First-principles data

GeH<sub>3</sub> + Br⁻ channel of DEA to gaseous GeH<sub>3</sub>Br; ωB97M-V//ωB97X-D3(BJ) (remark: not checked against measurements); thermodynamic threshold energy at 0 K: 0.19 eV
the gas-phase dissociative electron attachment e⁻ + Bi(OH)3 → Bi(OH)2 + OH⁻; ωB97M-V//ωB97X-D3(BJ) (remark: not checked against measurements); thermodynamic threshold energy at 0 K: 1.65 eV
gas-phase dissociative electron attachment e⁻ + Hdmap → CH2NMe2 + CH3CHOH⁻, parent molecule: 1-dimethylamino-2-propanol; r²SCAN-D4//ωB97X-D3(BJ) (remark: not checked against measurements); thermodynamic threshold energy at 0 K: 3.49 eV
dissociative electron attachment to gas-phase SiF(OH)<sub>3</sub> producing SiF(OH)<sub>2</sub>⁻ and OH; r²SCAN-D4//ωB97X-D3(BJ) (remark: not checked against measurements); thermodynamic threshold energy at 0 K: 4.22 eV
gas-phase dissociative electron attachment e⁻ + GaMe(OMe) → Ga(OMe) + CH3⁻; ωB97M-V//ωB97X-D3(BJ) (remark: not checked against measurements); thermodynamic threshold energy at 0 K: 0.80 eV
the gas-phase dissociative ionization e⁻ + SeO2(OH)2 → SeO(OH)2⁺ + O + 2 e⁻; PBE0-D3(BJ)//ωB97X-D3(BJ) (remark: not checked against measurements); thermodynamic threshold energy at 0 K: 12.85 eV
dissociative electron attachment to gas-phase Bi(OH)3 producing Bi(OH)2⁻ and OH; ωB97M-V//ωB97X-D3(BJ) (remark: not checked against measurements); thermodynamic threshold energy at 0 K: 1.99 eV
gas-phase dissociative electron attachment e⁻ + Si(SiMe3)F2 → Si(SiMe3)F + F⁻; ωB97M-V//ωB97X-D3(BJ) (remark: not checked against measurements); thermodynamic threshold energy at 0 K: 2.13 eV